PBE run on TaNbC (P3m1, No. 156) finished: mean density of states in a window of roughly ±0.2 eV centred on E_F = 0.289 states/eV per atom
WC run on TaNb2C3 (Immm), (010) surface, 8.9 Å film finished: work function φ = 3.52 eV